Compound  Symmetry  Theory  Formation enthalpy [eV/atom]
CsRbNbI<sub>6</sub>  F-43m  PET-OMAD-S (machine-learned potential)  -1.1